DFT results

Calculations on an As_O center in o-hafnium dioxide (Pca2₁) (site 4a, local environment Hf: 3, O: 1, mean bond length at the site 2.21 Å) with G0W0 from r²SCAN + r²SCAN relaxation energies (remark: the host's gap may be too narrow; not converged with the cell's size; not checked against measurements) yield an ε(3+/+) − Ev of 2.62 eV. With DD-RSH-CAM, we obtain for a Cd_Sn center in rutile stannic oxide (remark: a charge may not be stable; the host's gap may be too wide) an ε(0/-) − Ev of 1.70 eV, an Ec − ε(0/-) of 2.45 eV, an ε(-/2-) − Ev of 1.91 eV and an Ec − ε(-/2-) of 2.23 eV. Calculations on the N dopant at the O site of amorphous In-Ga-O with cation ratio In:Ga = 2:1 (at an O position whose bonds to In were 2.14, 2.16, 2.20 and 2.38 Å long before the defect was created) with HSE06 (relaxed in HSE06) (remark: a learned potential made the glass; not checked against measurements, and a related check on crystals missed; one site in one model) yield an O-vacancy filling reaction energy vs. ½N₂ (q_empty = 0, q_filled = -1, EF at CBM, favorable below zero) of 0.56 eV and an O-vacancy filling reaction energy vs. ½N₂ (q_empty = +2, q_filled = -1, EF at CBM, favorable below zero) of 0.21 eV. Calculations on the dissociation of adsorbed CHCHC into adsorbed CCHC and H on Rh(211) with rev-vdW-DF2 (remark: this method missed its lab check) yield a reaction barrier measured from the adsorbed reactant of 0.97 eV. Calculations on the gas-phase reaction Al(Me-amd)(CH3)2 → Al(Me-amd) + C2H6 (Me-amd: N,N'-dimethylacetamidinate) with rev-vdW-DF2//PBE0-D3(BJ) (remark: not checked against measurements) yield an enthalpy of reaction at 298 K of 165.4 kJ mol⁻¹. Calculations on a rearranged model of NH₂- and NH-bearing amorphous Si₃N₄ with HCl adsorbed at an areal density of 3.4 nm⁻² (1.16 nm² supercell) with r²SCAN+rVV10 (remark: a rebuilt layer, which a real surface needn't reach; one patch of a glass that a learned potential made) yield a mean net atomic charge (Bader) of added H with 1 N neighbours of 0.43 e and an average H–N bond length of added H bonded to 1 N of 1.023 Å. Calculations on the aqueous Si(OH)₃-CH₂SiH₃ + OH⁻ reaction (Si-C bond broken, SiC or SiCO cluster model) (microsolvated by 6 extra waters, 1 mol/L etchant, associative route) with ωB97M-V/SMD//B3LYP-D4 (remark: this method missed its lab check) yield a relative electronic energy of the pre-reactive complex (separated reactants set to zero) of -83.5 kJ mol⁻¹, an electronic energy change from the separated reactants to the first transition state (forming the Si-O bond) of -18.7 kJ mol⁻¹, an electronic energy ΔE of the addition intermediate referenced to the free reactants of -56.9 kJ mol⁻¹, an electronic energy ΔEel of the second TS (H transfer with rupture of the Si–C bond) referenced to the infinitely separated reactants of 24.3 kJ mol⁻¹ and a product complex (PC) electronic energy relative to infinitely separated reactants of -158.5 kJ mol⁻¹. Calculations on the gas-phase reaction Si(CH3)3(N(CH3)2) + Si(OH)(OSiH3)3 → Si(CH3)3(OSi(OSiH3)3) + HN(CH3)2 (second reactant: a molecular model of a lone silanol; surface modeled: silica) with r²SCAN-D4//ωB97X-D3(BJ) (remark: not checked against measurements) yield a ΔH_rxn at 298 K of -78.0 kJ mol⁻¹. With r2SCAN, we obtain for an Al_Hf center in HZO (HfZrO₄) (Pc) (polar orthorhombic phase, alternating Hf/Zr (001) layers, charge state -1) an avg. Bader charge (2 Zr sites, 3.4 Å from defect center) of 2.67 e, a Bader effective charge of an individual Hf atom at a distance of 3.5 Å from the defect center of 2.65 e, a Bader effective charge of an individual Zr atom at a distance of 3.5 Å from the defect center of 2.66 e, a Bader effective charge of an individual Hf atom at a distance of 3.6 Å from the defect center of 2.65 e, a Bader effective charge of an individual O atom at a distance of 3.6 Å from the defect center of -1.32 e and a Bader effective charge of an individual Hf atom at a distance of 3.7 Å from the defect center of 2.65 e. Calculations on 2H-WS₂:V (P63/mmc, [V] = 7.7×10²⁰ cm⁻³, 4.17% of W sites) (layered crystal in bulk form, neutral dopant superlattice, r2SCAN+rVV10 cell parameters of the undoped host, SOC excluded) with r²SCAN on r²SCAN+rVV10 geometries (remark: not checked against measurements) yield an energy of the conduction valley at 0.25 of the way from K to H relative to the band edge (undoped host) of 0.168 eV and a change on doping in the energy of the conduction valley at 0.25 of the way from K to H relative to the band edge of -0.036 eV. Calculations on the Si_Al + N_i defect complex in aluminum (Al) (Fm3̄m) (108-site cell, d_pair = 3.34 Å, 2 host neighbors in common, CN(N–Al) = 4) with PBEsol on rescaled r²SCAN geometries (remark: not checked against measurements; takes r2SCAN's k-mesh correction, which is too large for this functional) yield an Eb (positive if bound) of 0.041 eV. Calculations on the reaction [C6H17N2Si]* + HfCl4 → Cl* + [C6H17N2Si]HfCl3* at a full inhibitor layer of bis(dimethylamino)dimethylsilane (bound by SiMe2(NMe2)2 → SiC6H17N2* + ½ H2; 0.7 per nm²) on clean Co(0001) surface (1.47 nm² periodic slab, gas held at 10 Pa) with transition-state theory on rev-vdW-DF2//r²SCAN+rVV10 (remark: not checked against measurements; from a constrained structure, not a true saddle; other bonds change too; the product can fall back, so it assumes a further step that takes 1 s; with estimated vibrations) yield a log₁₀ of the net reaction rate per surface site (s⁻¹) at 150 °C, side reactions ignored of -5.9, a log₁₀ of the net reaction rate per surface site (s⁻¹) at 250 °C, side reactions ignored of -4.0 and a log₁₀ of the net reaction rate per surface site (s⁻¹) at 350 °C, side reactions ignored of -3.2. With r²SCAN+rVV10, we obtain for a Cl atom (in BCl2; bonded to B; Cl-B 1.84 Å) of reacted BCl3 (split into BCl2 (on O) and Cl (on Al)) on amorphous Al2O3 with 7.2 F per nm² (coverage 0.90 per nm²) (remark: one small patch, and a learned potential made the glass; the surface is metastable, as it has a lower form; other products may be lower) a z coordinate relative to the highest non-hydrogen atom of the slab without adsorbate of -0.6 Å. Calculations on gaseous AsH with PBE0-D3(BJ) yield an As-H internuclear separation (center-ligand) of 1.528 Å, an intrinsic atomic orbital charge on the central As of 0.01 e and a Bader partial charge on the As centre of 0.28 e. With r²SCAN on r²SCAN+rVV10 geometries, we obtain for an N atom (in C8H20HfN2; bonded to 2 C and Hf; one of 2 alike) of the adsorbed product of the step O-H* + O-Hf(NEt2)3* → (O)2Hf(NEt2)2* + HNEt2 (earlier: Hf(NEt2)4 binds at O-H and loses NEt2 as HNEt2) on amorphous SiO₂ surface with OH at an areal density of 4.1 nm⁻² (surface coverage 0.69 nm⁻²) (remark: one small patch, and a learned potential made the glass; the surface is metastable, as it has a lower form; the product may have lower forms) a ground-state partial charge on N from Bader analysis of -1.32 e, a final-state partial charge on N from Bader analysis, including the charge of the core hole of -1.21 e, an adsorbate Bader electron gain in the core-hole state (overstates charge transfer) of 0.13 and an initial-state N 1s CLS range over like atoms (max − min) of 0.19 eV. Calculations on an O atom (bonded to 1 In, 1 Ga and 1 Zn at 1.82 to 2.08 Å) in amorphous In-Ga-Zn-O (In:Ga:Zn = 1:3:2) (non-defective cell, melt-quench realization 5) with LAK on r²SCAN geometries (remark: such values missed their lab check; a learned potential made the glass) yield an electric quadrupole coupling constant C_Q of the O-17 nucleus of 5.07 MHz. Calculations on Mg on Al's site in AlSb (F-43m) (charge -1, no free-carrier scattering, 1e20 defects/cm³, 300 K, relaxation-time approximation) with HSE06 (partly with r²SCAN force constants) + T-matrix and Boltzmann transport (remark: the same calculation in r2SCAN missed its lab check on dopants that give free carriers; the defect's scattering is probably a little low) yield a frequency below which phonons carry 50% of the heat of 1.4 THz and a phonon mean free path (MFP) at which cumulative κ reaches 50% of the total of 270 nm. Calculations on an In atom (neighbours O at 2.09, 2.09, 2.28 and 2.34 Å; nearest metal Zn at 3.00 Å; 1.6 Å from the defect) with the most spin in its sphere at an O vacancy holding one H (charge 0; as H on metal; the missing O was bonded to 1 In and 2 Zn; nearest metals In at 1.6 Å, Zn at 2.2 Å, Zn at 2.4 Å, Zn at 3.1 Å and Ga at 3.4 Å) in amorphous In-Ga-Zn-O (In:Ga:Zn = 1:1:2) with LAK on r²SCAN geometries (remark: a learned potential made the glass; it may ionize in a larger cell; this form is never the stable one in HSE06) yield a s-channel spin population in the atom's projector augmented-wave sphere of 0.114 electrons, a np↑ − np↓ within the atomic PAW sphere of 0.074 electrons and a d-orbital spin population in the atom's PAW sphere of 0.006 electrons. Calculations on missing N atom near the interface of an Al₂O₃ film on GaN(0001) (depth 1.5 Å in GaN, interface 1 = Ga-polar (0001) GaN meeting Al₂O₃, 4 Ga nearest neighbours) with TASK (remark: one site in one model; a metastable level in HSE06; the defect moves or rebonds away from this site; includes a wider rearrangement of the stack; the same calculation in HSE06 missed its lab check) yield a (+2/+1) charge transition level above the VBM of GaN of 0.58 eV. Calculations on the reaction Cl* + H* → HCl(g) (recombinative desorption) with one atom from each of two neighbouring top atoms that aren't dimerised (GeH-Cl and SnH-H) on otherwise H-saturated Ge(001)(2×1) (2.56 nm² supercell) with RPBE//r²SCAN+rVV10 (remark: r2SCAN+rVV10 missed its lab check on barriers; a lower path may exist) yield a ΔE‡ of 1.32 eV and a reverse barrier height with respect to the products in their adsorbed state of 1.41 eV. With r²SCAN+rVV10, we obtain for a 4-atom Ag cluster on bare GaAs(110) (unreacted with the surface) (remark: this method missed its lab check; the flat form isn't level) an energy of the heaped or upright form less the flat-lying form of 1.19 eV. With harmonic transition-state theory on optB88-vdW//rev-vdW-DF2, we obtain for the reaction acac* + NH3* → Hacac* + NH2* on Ru(10-15) (Hacac: acetylacetone (enol), acac: acetylacetonate) (remark: the same calculation in rev-vdW-DF2 missed its lab check on barriers) a log10(kf/s⁻¹) at 200 °C, per site at unit coverages of 3.9, a log10(kf/s⁻¹) at 300 °C, per site at unit coverages of 5.3, a log10(kf/s⁻¹) at 400 °C, per site at unit coverages of 6.4 and a log10 of the reverse rate constant in s⁻¹ at 300 °C, per site at unit coverages of 6.9. With r²SCAN-D4//ωB97X-D3(BJ), we obtain for the gas-phase reaction e + YOF → YF + O⁺ + 2e (remark: not checked against measurements) a thermochemical onset at 0 K of 20.40 eV. Calculations on an O atom (bonded to 1 Ga and 2 Zn; 3.78 Å from the defect) at interstitial H (charge -1; as a hydroxyl; nearest metals Zn at 2.6 Å, Zn at 2.7 Å, In at 2.7 Å, Ga at 3.1 Å and Ga at 3.3 Å) in InGaZnO₄ in the amorphous state with LAK on r²SCAN geometries (remark: such values missed their lab check; a learned potential made the glass; metals trap two of the electrons, and in HSE06 such forms are almost never as stable as charge +1; includes a lasting rearrangement of the glass) yield an electric quadrupole coupling constant C_Q of the O-17 nucleus of 4.61 MHz.